Computed values

Formula, Symmetry, Theory, Remark, E_f [eV per atom]
CdHgMg5S7, "R3m, #160", DFT-LDA, doubtful: it includes the strain energy of another functional's geometry, -1.20
Ag5CuHf6, "Cmm2, #35", PET-OMat-S (machine-learned potential), -, -0.14
langasite-type Ca3Ga3O14Si2Ta, -, r2SCAN+rVV10, doubtful: it includes the strain energy of another functional's geometry, -2.98
AlCuMg2Se4, "I-42m, #121", SOGGA, -, -0.82
CaCuScTe3, "Cmcm, #63", r2SCAN meta-GGA, -, -1.24
MoNbTa4, "Amm2, #38", MACE-MPA-0 (machine-learned potential), -, -0.07
CRb, "Immm, #71", DFT (PBEsol), -, 0.34
AgMgPt4Sb, "P4/mmm, #123", DFT (PBEsol), -, -0.39
CrMo4Nb3, "P4/mmm, #123", PET-OMat-S (machine-learned potential), -, -0.02
Au2BaMgSn, "I-4m2, #119", optB86b-vdW, -, -0.66
Al2C2Nb3Zr, "P3m1, #156", optB88-vdW, -, -0.63
HgS6Zn5, "C222, #21", PET-MAD-S 1.6 (machine-learned potential), -, -0.88